Simulation summary

Crystal & Space group & System & Theory & Remark & Result \\
\hline
Si-substituted InP (F-43m, P-site dopant fraction 6.25%, dopant concentration 1.2×10²¹ cm⁻³) & - & neutral dopants in a periodic supercell, lattice constants fixed at the undoped r2SCAN+rVV10 values, without SOC & TASK on r²SCAN geometries & not checked against measurements; the mass is rough, as the band is strongly mixed & ratio of doped to pristine band group velocity at the Fermi level, with supercell folding corrected for 1.03 \\
amorphous InGaZnO4 of low density (5.24 g/cm³) & - & Ga atom (neighbours O at 1.91, 1.92, 1.95 and 2.12 Å; H at 1.57 Å; nearest metal Zn at 2.89 Å; 1.57 Å from the defect) at an O vacancy holding one H (charge -1; as H on metal; the missing O was bonded to 2 Ga and 1 Zn; nearest metals Zn at 1.5 Å, Ga at 1.7 Å, Ga at 2.1 Å, In at 3.3 Å and In at 3.8 Å) & LAK ΔSCF on r²SCAN geometries & not checked against measurements; a learned potential made the glass; metals trap two of the electrons, and in HSE06 such forms are almost never as stable as charge +1; without the cell's charged background, about 0.2 eV higher per unit of positive charge & Ga 2p XPS binding energy shift vs. the mean over Ga atoms in the defect-free film -0.34 eV \\
osmium (Os) & No. 194 & free-standing 1.51 nm thick (0001) film, thickness of 7 atomic planes & RPBE on rescaled r²SCAN geometries & not checked against measurements & energy per atom relative to the bulk crystal at 0 K 0.326 eV/atom; excess energy per unit nominal surface area at 0 K 2.77 J/m^2 \\
tungsten silicide (WSi$_{2}$) & No. 139 & cobalt diffusing by the vacancy mechanism, substituting for Si, as a complex with a vacant Si site & RPBE on r²SCAN geometries & not checked against measurements; may not be converged with the cell's size; the lone guest isn't fully relaxed & binding energy of the solute–vacancy pair (positive values mean binding) -0.12 eV \\